## Pca2_1 HfO2 (111) slab in vacuum (6 cation layers), polar axis along c, 1×2 cell of 90 Å² with 2 Al on Hf sites in the middle layers, 1 O vacancy, and 2 each of OH⁻ added on the positive face and H⁺ on the negative face
PBEsol on r²SCAN+rVV10 geometries results
remark: not checked against measurements
reaction energy for Al doping from corundum with monoclinic HfO2 as the by-product: 1.496 eV per Al

## a free-standing (111) film of 6 cation layers cut from monoclinic (P21/c) ZrO2, bare, doped with 2 Al for Zr and 1 O vacancy per 49 Å² cell, dopants in the second cation layer
LDA on r²SCAN+rVV10 geometries results
remark: not checked against measurements
reaction energy for Al doping from corundum with monoclinic ZrO2 as the by-product: 1.256 eV per Al
change in E_vac(dopant side) − E_vac(far side) due to doping: -0.14 eV